Simulation summary

[DFT-r2SCAN] KAgF6 (space group R-3m), at 4.5 GPa: lowest optical phonon at the zone centre (negative if imaginary) = -79.41 cm⁻¹, mean electronic relative permittivity = 3.206, long-wavelength refractive index (mean over directions) = 1.790
[GAM] TiTaNb4N6 (space group P-6m2): volume = 11 Å³/atom
[DFT-PBEsol] ZnS (space group P3m1), +1% biaxial strain in the (11-20) plane: calculated band gap = 2.0 eV [expt.: unstrained ZnS (sphalerite, F-43m): band gap 3.6 eV]
[DFT-r2SCAN] MgIn2SnO6 (space group R3), +1% uniaxial strain along [1-100]: lowest optical phonon at the zone centre (negative if imaginary) = 138.6 cm⁻¹, mean electronic relative permittivity = 4.030, long-wavelength refractive index (mean over directions) = 2.007
[evGW0@r2SCAN] SrCaNBr (space group P63mc): calculated band gap = 3.6 eV
[DFT-PBEsol] CsSrInCl6 (space group P312): shear modulus (Hill average) = 4.46 GPa, Young's modulus (Hill average) = 12.00 GPa, elastic constant C11 = 24.37 GPa, elastic constant C12 = 15.49 GPa, elastic constant C13 = 9.24 GPa
[r2SCAN+D4] BeTe (space group P42/mnm), +2% uniaxial strain along [110]: calculated smallest direct gap = 2.535 eV [expt.: unstrained BeTe (F-43m): smallest direct gap 4.2 eV]
[DFT-PBEsol] CaMn2Bi2 (space group P-3m1) (remark: not the ground state): magnetic moment = 1.7 μB/atom
[DFT-PBEsol] Hf4N3 (space group I4/mmm): resistivity from phonons at 300 K (in the basal plane) = 34.83 μΩ cm, resistivity from phonons at 300 K (along c) = 30.64 μΩ cm, electron-phonon coupling constant λ = 0.580, electrons' mean free path at 300 K = 4.965 nm
[DFT-PBEsol] WMo2S2Se4 (space group Cm) (remark: doubtful: it includes the strain energy of another functional's geometry): formation energy = -0.7 eV/atom
[DFT-r2SCAN] Pd8Te (space group I4/mmm), -1% uniaxial strain along [001]: lowest optical phonon at the zone centre (negative if imaginary) = 66.11 cm⁻¹
[DFT-PBEsol] In5PAs2Sb2 (space group Imm2), +2.4% shear strain between [100] and [001]: lowest optical phonon at the zone centre (negative if imaginary) = 37.21 cm⁻¹
[DFT-HSE06] KNaSnPbBr6 (space group R3) (remark: doubtful: it includes the strain energy of another functional's geometry): energy of mixing from KNaPb2Br6 and KNaSn2Br6 in the R3 structure = 4.399 meV/atom
[DFT-HSE06] Hf2GaN (space group P63/mmc), +1.5% uniaxial strain along [1-100], other dimensions held: calculated band gap = 0.0 eV
[DFT-HSE06] Ca2Cu2SbAs (space group P-6m2) (remark: without LO-TO splitting): highest zone-center phonon = 237 cm-1
[DFT-r2SCAN] TaV2W3 (space group Amm2), on the lattice of TaNb2W3 (remark: doubtful): Drude plasma energy (mean over directions) = 5.549 eV